Simulation summary

Q: What does r2SCAN+rVV10 give for In4GeBi4 (No. 87)?
A: The volume is 27.8 Å³/atom.

Task: estimate the RPBE result for the (105) surface of CePt2In6Pb (No. 139).
Answer: surface energy 0.59 J/m2

Task: estimate the HSE06 result for ZnIn2S4 (No. 82).
Answer: calculated band gap 2.65 eV
In experiments on ZnIn2S4 (phase not stated), the band gap is 2.4 eV.

Q: What does r2SCAN+U give for olivine FePO4 (Pnma)?
A: The shear modulus is 53 GPa and the Young's modulus is 123 GPa.